First-principles data

Task: estimate the rVV10 result for ReWTaS6 [Cm] (remark: without LO-TO splitting).
Answer: ω_max(Γ) 404 cm⁻¹

Task: estimate the DFT-HSE06 result for the (110) RuNb5 surface [P4/mmm] (t_film = 9.1 Å) (remark: doubtful: it includes the strain energy of another functional's geometry).
Answer: surface energy 2.54 J m-2

Task: estimate the DFT-HSE06 result for substitutional lead on the indium site in Al2InSb3 [Cc] (site fraction 1/6).
Answer: computed largest spacing between adjacent energy levels near the Fermi level 0.613 eV and computed electronic gap between occupied and empty levels 0.000 eV

Task: estimate the DFT-r2SCAN result for substitutional tungsten on the antimony site (site 2 of 2) in In4Sb3Se [I-42m] (site fraction 1/12).
Answer: unit cell dimension a 6.515 angstrom, c 12.92 angstrom, mean dopant–neighbour distance over the 4 closest atoms 2.640 angstrom and volume change per atom -2.306 %

Task: estimate the DFT-PBEsol result for RhTaP [P31m] (remark: doubtful: the average over energy may be far from the value at the Fermi level itself, and can even change the other way).
Answer: density of states within about 0.4 eV of the Fermi energy 0.532 states/eV per atom

Q: What does N12 give for the (100) AlPdCaSi2 surface [I-4m2] (t_film = 8.1 Å)?
A: The work function Φ is 3.81 eV.

Task: estimate the DFT-r2SCAN result for substitutional carbon on the selenium site in stannite SnCdCu2Se4 [I-42m] (site fraction 1/16).
Answer: unit cell dimension a 5.775 angstrom, c 11.39 angstrom, mean dopant–neighbour distance over the 4 closest atoms 2.041 angstrom and volume change per atom -3.348 %

Q: What does DFT-PBEsol give for a (001)-oriented film of Ag2Au5Pd2 (ca. 8 Å thick, in the ordered crystal's own setting, outermost Au sites occupied by Cu)?
A: The work function Φ is 4.52 eV.

Q: What does r2SCAN+D3(BJ)-ATM give for Sn substituting for Ga (site 2 of 6) in a sheet of Ga6Te5Se (1 in 18) (remark: doubtful)?
A: The substitution energy E_sub is 1.23 eV.

Q: What does r2SCAN+rVV10 give for substitutional molybdenum on the phosphorus site in monazite-type BiPO4 [P21/c] (site fraction 1/4) (remark: doubtful: the result may have an error that comes from the set-up or the analysis)?
A: The largest single-site spin moment (m_max) is 0.486 μ_B.

Q: What does SOGGA give for MnP-type PdSi [Pnma]?
A: The density of states within about 0.4 eV of the Fermi energy is 0.284 states/eV per atom.

Q: What does DFT-PBEsol give for the (001) AlCu2Co2 surface [I4/mmm] (t_film = 14.2 Å)?
A: The surface energy is 1.89 J m-2.

Q: What does DFT-HSE06 give for the (001) Sn2Ni8Sb surface [Immm] (t_film = 10.9 Å)?
A: The computed band gap is 0.00 eV.

Q: What does DFT-PBEsol give for substitutional platinum on the palladium site in Pd2Ca6Ge [P31m] (site fraction 1/6)?
A: The substitution energy E_sub is -0.60 eV.

Task: estimate the DFT-HSE06 result for Ba2PtAl [R3m].
Answer: density of states within about 0.2 eV of the Fermi energy 0.872 states/eV per atom

Task: estimate the SCAN result for Al2Ta3C [P4132] (remark: doubtful: it includes the strain energy of another functional's geometry).
Answer: formation energy from the elements -0.48 eV per atom

Task: estimate the DFT-HSE06 result for the (110) Mo3VNb surface [Cmcm] (t_film = 8.5 Å).
Answer: work function Φ 4.17 eV

Q: What does DFT-PBEsol give for Y4CaSrO8 [Amm2]?
A: The electron effective mass m* is 0.75 m_0.

Task: estimate the DFT-PBEsol result for the (010) surface of BaMo2F8 [Immm] (4.2 Å film) (remark: not the ground state).
Answer: surface energy 0.08 J m-2

Task: estimate the EV93 result for a neutral vacancy on the selenium sublattice (next to 3 In and 1 Sn) in SnGeIn4Se8 [R3m] (28-atom host supercell).
Answer: density of states within about 0.4 eV of the Fermi energy 0.072 states/eV per atom

Q: What does DFT-HSE06 give for substitutional nickel on the cobalt site (8-fold site) in Al2Co3Fe [P4/mmm] (site fraction 1/12)?
A: The largest single-site spin moment (m_max) is 3.235 μ_B.

Task: estimate the DFT-PBEsol result for the (010) GaInPSb surface [Cm] (t_film = 8.5 Å).
Answer: surface energy 0.50 J m-2

Q: What does HSEsol give for the (010) surface of NbSi2C3 [Imm2] (9.7 Å film)?
A: The computed band gap is 0.00 eV.

Task: estimate the DFT-PBEsol result for the (010) ZnHg2Cd2S5 surface [Cm] (t_film = 4.1 Å).
Answer: E_vac − E_CBM 4.03 eV

Task: estimate the optB88-vdW result for NaTl2AlF6 [Fm-3m].
Answer: computed largest spacing between adjacent energy levels near the Fermi level 4.521 eV and computed electronic gap between occupied and empty levels 4.521 eV

Task: estimate the DFT-r2SCAN result for the (001) surface of CoCu8 [I4/mmm] (5.3 Å film).
Answer: spin polarization around the Fermi energy -8.15 % and largest single-site spin moment (m_max) 1.930 μ_B

Q: What does DFT-HSE06 give for the (100) Cu2MnMgS4 surface [I-42m] (t_film = 5.3 Å)?
A: The largest single-site spin moment (m_max) is 3.928 μ_B.

Q: What does HISS+SOC give for the (100) ZnLaSi surface [I-4m2] (t_film = 4.2 Å) (remark: doubtful: it includes the strain energy of another functional's geometry)?
A: The surface energy is 1.19 J m-2.

Task: estimate the DFT-HSE06 result for substitutional gallium on the germanium site in Cu2Pd6Ge [C2/m] (site fraction 1/4).
Answer: substitution energy E_sub -0.44 eV

Task: estimate the DFT (LDA) result for substitutional antimony on the tin site (next to 3 Br and 3 I) in Sn3Br2I4 [P-3m1] (site fraction 1/12) (remark: doubtful: it includes the strain energy of another functional's geometry).
Answer: substitution energy E_sub 1.73 eV

Q: What does DFT-r2SCAN give for the (10-11) Mn7Zr6 surface [R-3m] (t_film = 4.2 Å)?
A: The surface energy is 2.27 J m-2.

Q: What does HSE06+D3(BJ) give for a neutral S-on-Se antisite (site 2 of 4) in Sn5S6Se4 [P3m1] (45-atom cell, from the pure elements) (remark: doubtful: it includes the strain energy of another functional's geometry)?
A: The energy of formation is -0.23 eV.